crystal  space group  case  theory  result
hexagonal dysprosium trihydroxide  -  -  r²SCANh, of the electrons alone, at long wavelengths  optical anisotropy Δn 0.050; refractive index 1.747
NiSnTh  F-43m, No. 216  -  Boltzmann equation in r²SCAN  off-diagonal fraction κOD/κL at 300 K (BTE, r2SCAN) 1.76 %; κL anisotropy (max/min) at 300 K from the r²SCAN phonon BTE 1.00; smallest principal value of the lattice thermal conductivity tensor at 300 K from the Boltzmann transport equation with r²SCAN 6.58 W m-1 K-1; average phonon broadening relative to mode frequency at 300 K from the BTE with the r2SCAN functional 1.20 %; lattice thermal conductivity (κxx + κyy + κzz)/3 at 300 K in r2SCAN 6.6 W m-1 K-1
AuSb  Fm-3m  -  r²SCAN+rVV10  E_form -0.01 eV per atom
Zr4SiC2  P63/mmc  (0001) surface  r²SCAN  work function 4.49 eV
P  C2/m  -  BSE on r²SCAN  P K-edge linear dichroism 0.42 Mb; BSE core-exciton binding energy of the first P K-edge peak 0.7 eV
Sc2O2S (scandium oxysulphide)  P63/mmc, No. 194  (0001) surface plane  r²SCAN+rVV10  specific surface energy 1.16 J/m2
Ba2CaSn2N2  P21/m  -  r²SCAN  V/N 27.1 Å3/atom
orthorhombic magnesium germanium nitride  Pna21, No. 33  -  r²SCAN+rVV10  shear modulus 91 GPa; tensile modulus 231 GPa
CeCs2O3  Cmc21, No. 36  -  Boltzmann equation in r²SCAN  average phonon broadening relative to mode frequency at 300 K from the BTE with the r2SCAN functional 9.28 %
ClCo2La2  P-6m2, No. 187  (0001) surface plane  r²SCAN  work function 3.29 eV
O4Ti2V  Fdd2, No. 43  -  r²SCAN+U  ρ_calc 4.71 g cm⁻³; E_compound − E_competing phases 49 meV per atom
TaMnGe  P-62m  -  r²SCAN, with independent particles  Im(ñ) of the film at 193 nm 2.07; film refractive index at 193 nm 2.17; thickness for OD 3 at 193 nm 51 nm
Y3Si4  Cmcm  -  r²SCAN  intermediate principal plasma energy normalized to the largest 0.88; solar absorptance of a flat surface 46 %; −Re(ε)/Im(ε) at a wavelength of 1064 nm 0.00; reflectivity at 1064 nm 52 %; polarised reflectance contrast ΔR at 1064 nm 11 points
KO3Pd2  R-3m, No. 166  -  Boltzmann equation in r²SCAN  off-diagonal fraction κOD/κL at 300 K (BTE, r2SCAN) 2.50 %; r2SCAN anisotropy ratio (max/min) of the lattice thermal conductivity κL at 300 K 3.96; κ_lat along the lowest-conductivity axis (T = 300 K, r²SCAN) 2.82 W m-1 K-1; average frequency-normalised phonon broadening at 300 K at the r2SCAN level 0.9 %; average lattice thermal conductivity at 300 K from the Boltzmann transport equation with r2SCAN 8.41 W m-1 K-1
Mg2CdZn2Te5  I-4m2  (001) surface  r²SCAN+rVV10  specific surface energy 0.47 J/m2
BaSeF  C2/m  -  Boltzmann equation in r²SCAN  off-diagonal fraction κOD/κL at 300 K (BTE, r2SCAN) 5.35 %; r2SCAN anisotropy ratio (max/min) of the lattice thermal conductivity κL at 300 K 1.62; κ_lat along the lowest-conductivity axis (T = 300 K, r²SCAN) 1.60 W m-1 K-1; average frequency-normalised phonon broadening at 300 K at the r2SCAN level 2.7 %; average lattice thermal conductivity at 300 K from the Boltzmann transport equation with r2SCAN 2.19 W m-1 K-1